Calculated properties

Hg2Cd4S3Se3 (#156), constrained to the Hg2Zn4S3Se3 lattice by r²SCAN => mh* (harmonic average over directions) 0.216 mₑ
C16H8N2 (#2) by optB86b-vdW => mh* (harmonic average over directions) 3.054 mₑ
Zn3Ga3Si2TaO14 (P321), on the lattice of Zn3Al3Si2TaO14 by PBEsol (remark: doubtful) => mh* (harmonic average over directions) 4.780 mₑ
Na2AlBO4 (#82) by PBEsol (remark: doubtful) => mh* (harmonic average over directions) 2.485 mₑ
Sr3V2O8 (R-3m), -1.5% uniaxial strain along [1-100] by PBEsol (remark: doubtful) => mh* (harmonic average over directions) 1.995 mₑ
CCl2F3I (Cmce), +2.4% uniaxial strain along [001] by rev-vdW-DF2 => mh* (harmonic average over directions) 1.420 mₑ
AgYS2 (#160) by SCAN => mh* (harmonic average over directions) 0.604 mₑ, median optical transition energy 5.801 eV
Sr2Nb2O7 (#36) by r²SCAN (remark: doubtful) => mh* (harmonic average over directions) 1.986 mₑ
RbIBr2 (R-3m) by GLLB-SC (remark: doubtful) => mh* (harmonic average over directions) 2.455 mₑ
CaBi2S4 (#97) by MS2 => mh* (harmonic average over directions) 0.769 mₑ
Al7NAs6 (#160) by r²SCAN => mh* (harmonic average over directions) 0.316 mₑ
CaK2Se2 (P-3m1), +0.8% biaxial strain in the (10-10) plane by r²SCAN (remark: doubtful) => mh* (harmonic average over directions) 2.554 mₑ
Be8CoIrAl2 (#115), uniaxial [100] strain of -1% by r²SCAN => mh* (harmonic average over directions) 0.293 mₑ, strain-induced change in total energy 1.185 meV/atom, axial stress under uniaxial loading (tensile positive) -4.133 GPa
C17H22B10 (P-1), at 2 GPa by rVV10 (remark: doubtful: the cell isn't fully relaxed) => mh* (harmonic average over directions) 3.019 mₑ
Sr3Sc2O5Te (P4/mmm) by SCAN => mh* (harmonic average over directions) 0.651 mₑ
Pb3Si3N8 (#174) by GLLB-SC (remark: doubtful) => mh* (harmonic average over directions) 1.819 mₑ